Simulation summary

HSE06 ΔSCF on r2SCAN geometries run on tetragonal SnO, (Y_Sn + K_Sn) complex, charge 0, atom: K with 4 O at 2.61 to 2.66 Å, part of the defect (remark: such values missed their lab check, which had only other elements) finished: K 2p binding energy minus that of potassium substituting for tin in charge state -1 = 0.21 eV